Bi2RuFeO6 [P4/mmm] | PBEsol | density of states within about 0.2 eV of the Fermi level: 0.459 states/eV per atom | spin polarisation near the Fermi level: -49.14 % | largest spin moment on one atom: 3.326 μB
ordered Cd0.75Hg0.25Se0.75Te0.25 [P3m1] | r2SCAN (remark: without LO-TO splitting) | highest zone-center phonon frequency: 186 cm-1
Ag3Al5 [Amm2] | EAM (force field) | volume: 16.7 Å³/atom
InS, ultrathin sheet, uniaxial strain of +0.75% in the sheet plane, transverse to the shortest primitive vector | PBE (remark: doubtful) | hole mass (harmonic mean over directions): 3.510 m_e
ordered AgCl0.5Br0.5 [Imma], (001) biaxial strain, ε = +2.4% | GFN1-xTB (tight binding) | volume: 23.7 Å³/atom
ordered W0.5Mo0.5Te0.5Se1.5 [P1], +2% uniaxial deformation along [001], cell otherwise fixed | r²SCAN+rVV10 | mean distance to the nearest neighbour: 2.567 Å | shortest distance from Se to its first shell of neighbours: 2.536 Å | longest distance from Se to its first shell of neighbours: 2.558 Å
high-temperature hexagonal CsCuCl3 | PBE | formation energy: -1.15 eV/atom
alpha-W2C [P-3m1] | PBEsol | density: 17.04 g/cm³ | mean distance to the nearest neighbour: 2.113 Å | lattice constant a: 3.032 Å | lattice constant c: 4.649 Å | mean distance from the W site to its 3 nearest neighbours: 2.113 Å; vs lab value: density = 17.2 g/cm³ (Mo2C type, pycnometer), a = 3, c = 4.73 Å (anti-CdI2 type)
MgGeO3 [C2/m] | PBEsol | lattice constant a: 12.63 Å | lattice constant b: 3.037 Å | lattice constant c: 5.796 Å | density: 4.425 g/cm³ | mean distance to the nearest neighbour: 1.805 Å | β of the conventional cell: 101.9 °; vs lab value: MgGeO3 (ilmenite, R-3): density = 4.97 g/cm³
wolframite-type ScTaO4 [P2/c] | r2SCAN | volume: 11.6 Å³/atom
SrHfCo2Ga10 [Pmmm] | r2SCAN (remark: doubtful: it includes the strain energy of another functional's geometry) | formation energy: -0.28 eV/atom
Mg3Fe9O16 [C222] | PBE+U | net magnetic moment: 0.14 μB/atom
In2AlP3 [Cc] | PBEsol | volume: 23.6 Å³/atom
CoPdNi [P3m1], (11-20) biaxial strain, ε = -3% | PBE | net magnetic moment: 0.92 μB/atom
Au5As [R32] | PBEsol | formation energy: 0.09 eV/atom
CdZn2Al2O6 [R3m] | r2SCAN (remark: doubtful: it includes the strain energy of another functional's geometry) | formation energy: -2.22 eV/atom